According to GGA-PBE, a neutral In vacancy in intermetallic Sc2In (#194) (simulation box of 36 atoms) (remark: doubtful: the average over energy may be far from the value at the Fermi level itself, and can even change the other way) has an electronic density of states near the Fermi level (within about 0.4 eV) of 1.183 states/eV per atom.
At the GGA-PBEsol level, NbTi3O8 (niobium titanium oxide) (#65) shows an electronic density of states near the Fermi level (within about 0.4 eV) of 0.480 states/eV per atom.
According to GGA-PBE, intermetallic PtCuAl2 (#123) has an electronic density of states near the Fermi level (within about 0.4 eV) of 0.251 states/eV per atom.
According to r²SCAN+rVV10, W at the Zr position in intermetallic AlZr (#187) (sublattice concentration 1/18) has an electronic density of states near the Fermi level (within about 0.4 eV) of 0.914 states/eV per atom.